DFT results

B2 BaS | PET-OMAD-S (machine-learned potential) | energy relative to the rocksalt structure: 168.0 meV/atom
NaF in F-43m | r²SCAN+rVV10 | energy relative to the rocksalt structure: 160.7 meV/atom
sodalite-type MgO | WC (remark: doubtful: it includes the strain energy of another functional's geometry) | energy relative to the rocksalt structure: 196.6 meV/atom
AgCl in F-43m | PBE (remark: doubtful: it includes the strain energy of another functional's geometry) | energy relative to the rocksalt structure: -28.18 meV/atom
zinc-blende PbSe | revPBE (remark: doubtful: it includes the strain energy of another functional's geometry) | energy relative to the rocksalt structure: 124.5 meV/atom
GeS in P63/mmc | LDA (remark: doubtful: it includes the strain energy of another functional's geometry) | energy relative to the rocksalt structure: 105.4 meV/atom
AsTe in P63/mmc, started as wurtzite | PET-OMAD-S (machine-learned potential) | energy relative to the rocksalt structure: 225.5 meV/atom
sphalerite-type CdTe | PBE | energy relative to the rocksalt structure: -179.9 meV/atom
B3 MgS | WC (remark: doubtful: it includes the strain energy of another functional's geometry) | energy relative to the rocksalt structure: 80.73 meV/atom
GeTe in Pnma | rVV10 | energy relative to the rocksalt structure: -5.41 meV/atom